compound	space group	system	method	remark	result
α-cristobalite SiO2(101) with 4.9 single silanols per nm²	-	band of the Si-O stretch of OH bonded to Si (mixed with the motion of the slab's own bonds; the lower in wavenumber of 2 such; one mode per cell) at the reacting site after the step O-SiMe3* + HfCl4 → O-HfCl3* + SiMe3Cl (earlier: SiMe3(NMe2) binds at O-H and loses NMe2 as HNMe2), 1.6 nm² cell	rev-vdW-DF2	such values missed their lab check in r2SCAN+rVV10; the product may have lower forms	band position (harmonic approximation) 903 cm^-1
amorphous Ga₂O₃	-	Ga atom (bonded to 5 O; to 4 O without the defect; 3.97 Å from the defect) at an O vacancy with one H 2.5 Å away (charge -1; as H on metal; the missing O was bonded to 3 Ga; the metals nearest to the vacant site are Ga at 1.1 Å, Ga at 1.6 Å, Ga at 2.5 Å, Ga at 3.1 Å and Ga at 3.4 Å)	r2SCAN	not checked against measurements; a learned potential made the glass; metals trap two of the electrons; without the cell's charged background, about 0.2 eV higher per unit of positive charge; with the core hole its sign may differ	Ga 1s binding energy shift in the initial-state approximation, relative to the Ga mean in the pristine film -0.18 eV; initial-state Ga 1s core-level shift (CLS) from the same atom's binding energy in the pristine structure -0.12 eV
clean (111) surface of Rh	-	reaction Ta(NMe2)5 → Ta(NMe2)4* + NMe2* (dissociative adsorption), 0.99 nm² cell	r2SCAN+rVV10	r2SCAN+rVV10's magnetism here may be an artefact	ZPE contribution to the adsorption energy of the precursor state before reaction -0.03 eV; ΔZPE of reaction (separated reactants → product) -0.08 eV
BAs (F-43m) with S on 1.56% of the As sites (5.7×10²⁰ cm⁻³)	-	periodic array of neutral dopants, at the undoped r2SCAN lattice, no spin-orbit coupling	HSE06 on r2SCAN geometries	this method missed its lab check	rigid-band electron optical effective mass of the undoped host at equal carrier density 0.325 m_0; unscreened ħω_p (undoped host, rigid bands, same electron concentration) 1.56 eV
Nb in place of Hf in a stack of (010) monoclinic HfO₂ between (110) Mo electrodes	-	2.4 Å from the electrode's outer plane at interface 1, at a site bonded to 1 Mo + 5 O, 9.4×10¹³ per cm²	HSE06	one site in one model; includes another atom's leaving its site; only its sign was checked against measurements	ΔΦ_B,n (> 0 when the effective work function increases) 0.06 eV
Si-H cleavage step Si(OH)₃-H + HF + H₃O⁺ in water	-	3 further explicit waters, etchant at 1 mol/L, its parts already together, associative path	LC-ωPBE-D3(BJ)/SMD//B3LYP-D4	this method missed its lab check	relative Gibbs energy of the pre-reactive complex (25 °C, separated reactants as zero) 27.1 kJ mol⁻¹; Gibbs energy of activation for TS1 measured from the separated reactants (Si-F formation and H transfer, 25 °C) 69.3 kJ mol⁻¹; free energy ΔG of the reaction intermediate referenced to infinitely separated reactants (adduct, 25 °C) 49.8 kJ mol⁻¹; Gibbs free energy ΔG at 25 °C of the second transition state, in which the Si–H bond breaks and hydrogen is transferred, referenced to infinitely separated reactants 77.5 kJ mol⁻¹; relative Gibbs energy of the post-reaction complex (25 °C, separated reactants as zero) -77.9 kJ mol⁻¹
otherwise clean (101̄0)-oriented InN surface	-	reaction Ga(C2H5)3(g) + NH2* → NH(Ga(C2H5)2)* + C2H6(g) (exchange with a surface group; the two bonds swap partners) at a surface In atom, a neighbouring N bears H, 1.61 nm² cell	r2SCAN+rVV10	not checked against measurements; other bonds change too; the surface rearranged as it relaxed	reaction energy ΔE, separated reactants → separated products 0.01 eV; E_rxn with the gaseous product still adsorbed, relative to the separated reactants -0.44 eV; desorption energy of the gaseous product 0.45 eV
bond-breaking step Ir(CH₂CHCH₂)₃* → Ir(CH₂CHCH₂)₂(CH₂CHCH)* + hydrogen adatom on iridium (111) with a preadsorbed CH₂CHCH₂ density of 3.1 nm⁻²	-	1.61 nm² cell	harmonic transition-state theory on rev-vdW-DF2	this method missed its lab check on clean surfaces' barriers; the barrier may be far too high, as the path may not begin at the reactant's lowest pose; any barrier to entering the layer is left out; may be too fast, as any rise to the separated fragments isn't counted	decadic logarithm of the reactive sticking coefficient at 300 °C in the absence of blocking by the layer -1.8
gaseous BMe2(O2CH)	-	name: (formato)dimethylborane	binary-encounter-Bethe (BEB) theory on Hartree-Fock orbitals with an ωB97M-V threshold	this method missed its lab check	maximum of the total ionization cross section σ_ion(E) for electron collisions 11.7 Å²
Ga dangling bond (backed by two As and one O) with added O near the interface of Al2O3 on cation-terminated In0.5Ga0.5As(001)	-	0.4 Å into the In0.5Ga0.5As from interface 1, the upper cation-terminated (001) face of In0.5Ga0.5As against Al2O3	HSE06	one site in one model; the passivant also bonds to other atoms	net spin moment, q = 0 1 μB; d_min of the O atom (bond to Al, q = 0) 1.753 Å; intrinsic atomic orbital (IAO) partial charge of O in charge state 0 -0.88 e; maximum on-site spin moment from Hirshfeld partitioning, on As, charge state 0 0.45 μB
2-atom Pt cluster on the bare RuO₂(110) surface	-	unreacted with the surface	r2SCAN+rVV10	this method missed its lab check; the slab's magnetism may be an artefact; the heaped form may be barely stable, or a saddle	energy of the non-flat (heaped or upright) geometry referenced to the flat-lying geometry 1.77 eV
reaction Hf(cyclo[CCHCHCHCH])(Cp)* → Hf(cyclo[CCHCHCHCH])* + (Cp)* on Hf/N-terminated HfN(100)	-	-	rev-vdW-DF2	this method missed its lab check; DFT didn't follow the whole path	E_TS − E_IS, with the adsorbed reactant as initial state 1.31 eV
slab model of the orthorhombic Pbcn HfO₂ (111) surface (free-standing, 5 cation layers)	-	indexed on a 4.9 × 5.7 × 5.2 Å cell, at -3% biaxial strain, bare	LDA on r2SCAN+rVV10 geometries	not checked against measurements; it may have no barrier to the lower form; only metastable	specific surface energy (mean of both faces, relative to the equally strained crystal) 1.4 J m⁻²; E_rel (ref. bulk m-phase, P21/c, at zero strain) 621.7 meV per cation; vacuum-level difference ΔE_vac between the two sides (absolute value) 0.67 eV
splitting of surface-bound SiH₂CH₃ into surface-bound SiHCH₃ and one hydrogen adatom on the silicon/titanium-terminated (131) face of C54 TiSi₂ (a-axis shortest, c-axis longest)	-	-	harmonic transition-state theory on optB88-vdW//rev-vdW-DF2	the same calculation in rev-vdW-DF2 missed its lab check on barriers	log10 k_f(200 °C) in s⁻¹ 9.9; log10 k_f(300 °C) in s⁻¹ 10.6; log10 k_f(400 °C) in s⁻¹ 11.0; lg(k_rev/s⁻¹) at 300 °C, site-normalised, unit coverages 9.7
cubic Y₂O₃	-	complex of a Ge-on-Y substitution and an O monovacancy (Ge_Y–V_O), charge 0, spin 1/2, on the Y site with 6 O at a mean 2.28 Å, about C1 symmetry, nucleus: Y with 5 O at 2.16 to 2.35 Å, 3.68 Å from the atom with the most spin	PBEsol on HSE06 geometries	this charge is never the stable one	atomic spin population (Voronoi partitioning) 0.062 electrons
YAl₃	No. 194	randomly placed Y atoms on Al sites, 6.2 per 100 lattice sites, or 8% of the Al sites, atoms at rest, averaged over directions	r2SCAN + Kubo-Greenwood on PBEsol geometries	-	electrical resistivity in the T → 0 limit 122 uOhm cm; residual resistivity per unit defect concentration 20 μΩ cm per % of sites